HSE06 + SOC run on O₆SbSrTa in P3̄1c, No. 163, n-type carriers finished: thermopower S with 1e+18 carriers/cm³ at room temperature = -574 uV/K, thermopower S with 1e+19 carriers/cm³ at room temperature = -376 uV/K, thermopower S with 1e+20 carriers/cm³ at room temperature = -179 uV/K, thermopower S with 1e+21 carriers/cm³ at room temperature = -29 uV/K
HSE06 + SOC run on C₁₆H₂₀FeN₁₄S₂ in P1̄, No. 2, n-type carriers (remark: The electrons are so heavy that they may hop rather than move in bands, which the calculation assumes) finished: thermopower S with 1e+18 carriers/cm³ at room temperature = -718 uV/K, thermopower S with 1e+19 carriers/cm³ at room temperature = -520 uV/K, thermopower S with 1e+20 carriers/cm³ at room temperature = -320 uV/K, thermopower S with 1e+21 carriers/cm³ at room temperature = -108 uV/K
HSE06 + SOC run on CdMg₂Te₃ in Cc, No. 9, n-type carriers finished: thermopower S with 1e+18 carriers/cm³ at room temperature = -267 uV/K, thermopower S with 1e+19 carriers/cm³ at room temperature = -102 uV/K, thermopower S with 1e+20 carriers/cm³ at room temperature = -26 uV/K
r2SCAN + SOC run on Cd(C₄H₃N₂Cl)₂(SCN)₂ in P1̄, No. 2, p-type conduction (remark: The holes are so heavy that they may hop rather than move in bands, which the calculation assumes) finished: thermopower S with 1e+18 carriers/cm³ at room temperature = 732 uV/K, thermopower S with 1e+19 carriers/cm³ at room temperature = 534 uV/K, thermopower S with 1e+20 carriers/cm³ at room temperature = 334 uV/K, thermopower S with 1e+21 carriers/cm³ at room temperature = 127 uV/K
r2SCAN + SOC run on O₆Sr₂WZn in I4/m, No. 87, p-type conduction finished: thermopower S with 1e+18 carriers/cm³ at room temperature = 679 uV/K, thermopower S with 1e+19 carriers/cm³ at room temperature = 482 uV/K, thermopower S with 1e+20 carriers/cm³ at room temperature = 293 uV/K, thermopower S with 1e+21 carriers/cm³ at room temperature = 135 uV/K
r2SCAN + SOC run on BiNa₃O₄ in P2/c, No. 13, p-type conduction (remark: The holes are so heavy that they may hop rather than move in bands, which the calculation assumes) finished: thermopower S with 1e+18 carriers/cm³ at room temperature = 766 uV/K, thermopower S with 1e+19 carriers/cm³ at room temperature = 567 uV/K, thermopower S with 1e+20 carriers/cm³ at room temperature = 370 uV/K, thermopower S with 1e+21 carriers/cm³ at room temperature = 180 uV/K
HSE06 + SOC run on AlInSrTe₄ in P4/nbm, No. 125, p-type conduction finished: thermopower S with 1e+18 carriers/cm³ at room temperature = 544 uV/K, thermopower S with 1e+19 carriers/cm³ at room temperature = 347 uV/K, thermopower S with 1e+20 carriers/cm³ at room temperature = 161 uV/K, thermopower S with 1e+21 carriers/cm³ at room temperature = 43 uV/K
HSE06 + SOC run on As₄Ca₃P₂Sr₃ in P6̄2m, No. 189, n-type carriers finished: thermopower S with 1e+18 carriers/cm³ at room temperature = -416 uV/K, thermopower S with 1e+19 carriers/cm³ at room temperature = -228 uV/K, thermopower S with 1e+20 carriers/cm³ at room temperature = -89 uV/K, thermopower S with 1e+21 carriers/cm³ at room temperature = -37 uV/K
r2SCAN + SOC run on BaF₅Ga in P2₁2₁2₁, No. 19, p-type conduction (remark: The holes are so heavy that they may hop rather than move in bands, which the calculation assumes) finished: thermopower S with 1e+18 carriers/cm³ at room temperature = 814 uV/K, thermopower S with 1e+19 carriers/cm³ at room temperature = 616 uV/K, thermopower S with 1e+20 carriers/cm³ at room temperature = 418 uV/K, thermopower S with 1e+21 carriers/cm³ at room temperature = 223 uV/K
r2SCAN + SOC run on Zn2NF in Pna21, holes finished: thermopower S with 1e+18 carriers/cm³ at room temperature = 726 uV/K, thermopower S with 1e+19 carriers/cm³ at room temperature = 527 uV/K, thermopower S with 1e+20 carriers/cm³ at room temperature = 329 uV/K, thermopower S with 1e+21 carriers/cm³ at room temperature = 137 uV/K
HSE06 + SOC run on B₂BaGeSe₆ in P1, No. 1, n-type carriers finished: thermopower S with 1e+18 carriers/cm³ at room temperature = -640 uV/K, thermopower S with 1e+19 carriers/cm³ at room temperature = -443 uV/K, thermopower S with 1e+20 carriers/cm³ at room temperature = -257 uV/K, thermopower S with 1e+21 carriers/cm³ at room temperature = -95 uV/K
r2SCAN + SOC run on DyLiS₂ in R3̄m, No. 166, n-type carriers finished: thermopower S with 1e+18 carriers/cm³ at room temperature = -514 uV/K, thermopower S with 1e+19 carriers/cm³ at room temperature = -318 uV/K, thermopower S with 1e+20 carriers/cm³ at room temperature = -140 uV/K, thermopower S with 1e+21 carriers/cm³ at room temperature = -37 uV/K
r2SCAN + SOC run on Hg2CdTe2S in Cmc21, holes (remark: The undoped crystal's own electrons and holes change the coefficient by 10 μV/K or more up to 10¹⁸ per cm³ at 300 K, up to 10¹⁹ at 600 K and up to 10²⁰ at 900 K, and the second set's often at heavier doping and lower temperature too. Those values, of which some even have their sign reversed, hang on the gap, and on giving electrons and holes the same relaxation time. r2SCAN usually makes a gap too narrow. HSE06 gives these bands a gap of 0.47 eV) finished: thermopower S with 1e+18 carriers/cm³ at room temperature = 112 uV/K, thermopower S with 1e+19 carriers/cm³ at room temperature = 266 uV/K, thermopower S with 1e+20 carriers/cm³ at room temperature = 128 uV/K, thermopower S with 1e+21 carriers/cm³ at room temperature = 35 uV/K
r2SCAN + SOC run on MgTe₃Zn₂ in Cc, No. 9, n-type carriers finished: thermopower S with 1e+18 carriers/cm³ at room temperature = -252 uV/K, thermopower S with 1e+19 carriers/cm³ at room temperature = -93 uV/K, thermopower S with 1e+20 carriers/cm³ at room temperature = -59 uV/K
HSE06 + SOC run on Ge₃PtSr in I4mm, No. 107, n-type carriers finished: thermopower S with 1e+18 carriers/cm³ at room temperature = -2 uV/K, thermopower S with 1e+19 carriers/cm³ at room temperature = -2 uV/K, thermopower S with 1e+20 carriers/cm³ at room temperature = -2 uV/K, thermopower S with 1e+21 carriers/cm³ at room temperature = -4 uV/K
r2SCAN + SOC run on Al₃B₄InO₁₂ in R32, No. 155, p-type conduction (remark: The holes are so heavy that they may hop rather than move in bands, which the calculation assumes) finished: thermopower S with 1e+18 carriers/cm³ at room temperature = 817 uV/K, thermopower S with 1e+19 carriers/cm³ at room temperature = 618 uV/K, thermopower S with 1e+20 carriers/cm³ at room temperature = 420 uV/K, thermopower S with 1e+21 carriers/cm³ at room temperature = 217 uV/K
HSE06 + SOC run on NO₆TeY in Cmce, No. 64, n-type carriers (remark: The electrons are so heavy that they may hop rather than move in bands, which the calculation assumes) finished: thermopower S with 1e+18 carriers/cm³ at room temperature = -736 uV/K, thermopower S with 1e+19 carriers/cm³ at room temperature = -538 uV/K, thermopower S with 1e+20 carriers/cm³ at room temperature = -342 uV/K, thermopower S with 1e+21 carriers/cm³ at room temperature = -155 uV/K
r2SCAN + SOC run on monoclinic BaBiO₃ in C2/m, No. 12, n-type carriers (remark: The undoped crystal's own electrons and holes change the coefficient by 10 μV/K or more up to 10¹⁸ per cm³ at 300 K, up to 10¹⁹ at 600 K and up to 10²⁰ at 900 K, and the second set's often at heavier doping and lower temperature too. Those values hang on the gap, and on giving electrons and holes the same relaxation time. r2SCAN usually makes a gap too narrow. HSE06 gives these bands a gap of 0.59 eV) finished: thermopower S with 1e+18 carriers/cm³ at room temperature = -319 uV/K, thermopower S with 1e+19 carriers/cm³ at room temperature = -190 uV/K, thermopower S with 1e+20 carriers/cm³ at room temperature = -70 uV/K
HSE06 + SOC run on BaCu2SiS4 in I222, electrons finished: thermopower S with 1e+18 carriers/cm³ at room temperature = -390 uV/K, thermopower S with 1e+19 carriers/cm³ at room temperature = -201 uV/K, thermopower S with 1e+20 carriers/cm³ at room temperature = -63 uV/K
r2SCAN + SOC run on CsS₂Sm in P6₃/mmc, No. 194, p-type conduction finished: thermopower S with 1e+18 carriers/cm³ at room temperature = 582 uV/K, thermopower S with 1e+19 carriers/cm³ at room temperature = 384 uV/K, thermopower S with 1e+20 carriers/cm³ at room temperature = 196 uV/K, thermopower S with 1e+21 carriers/cm³ at room temperature = 69 uV/K
HSE06 + SOC run on AgAlSe₂ in P4̄m2, No. 115, n-type carriers finished: thermopower S with 1e+18 carriers/cm³ at room temperature = -269 uV/K, thermopower S with 1e+19 carriers/cm³ at room temperature = -103 uV/K, thermopower S with 1e+20 carriers/cm³ at room temperature = -27 uV/K
HSE06 + SOC run on BiS₆Sc₃ in P2₁/m, No. 11, n-type carriers finished: thermopower S with 1e+18 carriers/cm³ at room temperature = -530 uV/K, thermopower S with 1e+19 carriers/cm³ at room temperature = -334 uV/K, thermopower S with 1e+20 carriers/cm³ at room temperature = -155 uV/K, thermopower S with 1e+21 carriers/cm³ at room temperature = -32 uV/K
r2SCAN + SOC run on double perovskite GeLa₂MgO₆, p-type conduction finished: thermopower S with 1e+18 carriers/cm³ at room temperature = 777 uV/K, thermopower S with 1e+19 carriers/cm³ at room temperature = 578 uV/K, thermopower S with 1e+20 carriers/cm³ at room temperature = 380 uV/K, thermopower S with 1e+21 carriers/cm³ at room temperature = 186 uV/K
HSE06 + SOC run on Ca₂Ga₂O₅ in Ima2, No. 46, p-type conduction finished: thermopower S with 1e+18 carriers/cm³ at room temperature = 596 uV/K, thermopower S with 1e+19 carriers/cm³ at room temperature = 398 uV/K, thermopower S with 1e+20 carriers/cm³ at room temperature = 201 uV/K, thermopower S with 1e+21 carriers/cm³ at room temperature = 40 uV/K
HSE06 + SOC run on BPSe₄ in I4̄, No. 82, n-type carriers finished: thermopower S with 1e+18 carriers/cm³ at room temperature = -498 uV/K, thermopower S with 1e+19 carriers/cm³ at room temperature = -302 uV/K, thermopower S with 1e+20 carriers/cm³ at room temperature = -124 uV/K, thermopower S with 1e+21 carriers/cm³ at room temperature = -26 uV/K
r2SCAN + SOC run on y-O₇Si₂Y₂, p-type conduction finished: thermopower S with 1e+18 carriers/cm³ at room temperature = 638 uV/K, thermopower S with 1e+19 carriers/cm³ at room temperature = 440 uV/K, thermopower S with 1e+20 carriers/cm³ at room temperature = 252 uV/K, thermopower S with 1e+21 carriers/cm³ at room temperature = 109 uV/K
r2SCAN + SOC run on Br₄K₂Zn in P2₁/m, No. 11, p-type conduction finished: thermopower S with 1e+18 carriers/cm³ at room temperature = 591 uV/K, thermopower S with 1e+19 carriers/cm³ at room temperature = 394 uV/K, thermopower S with 1e+20 carriers/cm³ at room temperature = 208 uV/K, thermopower S with 1e+21 carriers/cm³ at room temperature = 77 uV/K
HSE06 + SOC run on BaTi(PO4)2 in C2/m, electrons finished: thermopower S with 1e+18 carriers/cm³ at room temperature = -726 uV/K, thermopower S with 1e+19 carriers/cm³ at room temperature = -528 uV/K, thermopower S with 1e+20 carriers/cm³ at room temperature = -330 uV/K, thermopower S with 1e+21 carriers/cm³ at room temperature = -133 uV/K
r2SCAN + SOC run on Zn2TeSe in I-42d, electrons finished: thermopower S with 1e+18 carriers/cm³ at room temperature = -225 uV/K, thermopower S with 1e+19 carriers/cm³ at room temperature = -77 uV/K, thermopower S with 1e+20 carriers/cm³ at room temperature = -22 uV/K
HSE06 + SOC run on LiGe2N3 in Cmc21, holes finished: thermopower S with 1e+18 carriers/cm³ at room temperature = 632 uV/K, thermopower S with 1e+19 carriers/cm³ at room temperature = 436 uV/K, thermopower S with 1e+20 carriers/cm³ at room temperature = 262 uV/K, thermopower S with 1e+21 carriers/cm³ at room temperature = 157 uV/K
r2SCAN + SOC run on Cd2UO5 in C2/c, holes finished: thermopower S with 1e+18 carriers/cm³ at room temperature = 691 uV/K, thermopower S with 1e+19 carriers/cm³ at room temperature = 492 uV/K, thermopower S with 1e+20 carriers/cm³ at room temperature = 295 uV/K, thermopower S with 1e+21 carriers/cm³ at room temperature = 104 uV/K
r2SCAN + SOC run on stannite-type Cu₂GeSe₄Zn, p-type conduction (remark: The undoped crystal's own electrons and holes change the coefficient by 10 μV/K or more up to 10¹⁹ per cm³ at 300 K, up to 10²⁰ at 600 K and up to 10²⁰ at 900 K, and the second set's often at heavier doping and lower temperature too. Those values, of which some even have their sign reversed, hang on the gap, and on giving electrons and holes the same relaxation time. r2SCAN usually makes a gap too narrow. HSE06 gives these bands a gap of 0.73 eV) finished: thermopower S with 1e+18 carriers/cm³ at room temperature = 2 uV/K, thermopower S with 1e+19 carriers/cm³ at room temperature = 281 uV/K, thermopower S with 1e+20 carriers/cm³ at room temperature = 151 uV/K, thermopower S with 1e+21 carriers/cm³ at room temperature = 58 uV/K